First-principles data

Compound & Symmetry & Case & Method & Result \\
\hline
BaPdP(11$\bar{2}$0) surface & P$\bar{6}$m2 & slab thickness = 4.2 Å & r2SCAN & mean distance to the nearest neighbour 2.591 Å; distance between the film's outermost nuclei 2.376 Å; shortest distance between two atoms 2.218 Å \\
Co2Te2ClBr & Pmm2 & sheet, 2 layers & r2SCAN+rVV10 & mean distance to the nearest neighbour 2.410 Å; height between the outermost atoms 12.72 Å; mean spacing of the layers 7.313 Å \\
Ga$_3$NP$_2$(010) surface & Imm2 & slab thickness = 5.5 Å & HSE06 & mean distance to the nearest neighbour 2.106 Å; distance between the film's outermost nuclei 4.093 Å; shortest distance between two atoms 1.970 Å \\
Cs$_2$CaI$_4$(100) surface & I4/mmm & slab thickness = 15.1 Å & HSE06 & mean distance to the nearest neighbour 3.306 Å; distance between the film's outermost nuclei 12.97 Å; shortest distance between two atoms 3.033 Å \\
Cu$_3$In(100) surface & I4/mmm & slab thickness = 7.6 Å & r2SCAN & mean distance to the nearest neighbour 2.575 Å; distance between the film's outermost nuclei 6.367 Å; shortest distance between two atoms 2.547 Å \\
NbPt & - & (100) film, about 9 Å thick, with V for the outermost Nb & PBEsol & mean distance to the nearest neighbour 2.626 Å; height between the outermost atoms 6.753 Å; distance from a replaced site to the nearest atom of the rest of the film 2.610 Å \\
CoNi2Al4 & R-3m & (0001) surface, 12.9 Å film & r2SCAN & mean distance to the nearest neighbour 2.422 Å; distance between the film's outermost nuclei 11.30 Å; shortest distance between two atoms 2.401 Å \\
MgSnP & P4/nmm & (100) surface, 4.4 Å film & r2SCAN & mean distance to the nearest neighbour 2.454 Å; distance between the film's outermost nuclei 2.306 Å; shortest distance between two atoms 2.431 Å \\
tetraberyllium boride (Be$_4$B) & P4/nmm & (100)-oriented surface, slab thickness = 5.0 Å & r2SCAN & mean distance to the nearest neighbour 1.939 Å; distance between the film's outermost nuclei 3.856 Å; shortest distance between two atoms 1.855 Å \\
Sc3S2 & R-3c & (0001) surface, 11.7 Å film & r2SCAN & mean distance to the nearest neighbour 2.496 Å; distance between the film's outermost nuclei 11.62 Å; shortest distance between two atoms 2.485 Å \\
LiTl2GaF6 & P-3m1 & (11-20) surface, 11.7 Å film & HSE06 & mean distance to the nearest neighbour 2.049 Å; distance between the film's outermost nuclei 11.51 Å; shortest distance between two atoms 1.844 Å \\
AgZnPO4 & I-4 & (100) surface, 10.2 Å film & HSE06 & mean distance to the nearest neighbour 1.694 Å; distance between the film's outermost nuclei 9.750 Å; shortest distance between two atoms 1.498 Å \\
Mg$_4$HfAg$_5$(101) surface & P4/mmm & slab thickness = 12.5 Å & r2SCAN & mean distance to the nearest neighbour 2.830 Å; distance between the film's outermost nuclei 12.26 Å; shortest distance between two atoms 2.781 Å \\
YRu4P2 & P42/mnm & (001) surface, 7.5 Å film & r2SCAN & mean distance to the nearest neighbour 2.414 Å; distance between the film's outermost nuclei 5.686 Å; shortest distance between two atoms 2.321 Å \\
ordered In$_{0.4}$Ga$_{0.4}$Al$_{0.2}$As(100) surface & I$\bar{4}$m2 & slab thickness = 6.2 Å & HSE06 & mean distance to the nearest neighbour 2.503 Å; distance between the film's outermost nuclei 4.713 Å; shortest distance between two atoms 2.448 Å \\
Nb2WCrC2 & P4mm & (110) surface, 6.7 Å film & r2SCAN & mean distance to the nearest neighbour 2.062 Å; distance between the film's outermost nuclei 4.742 Å; shortest distance between two atoms 1.923 Å \\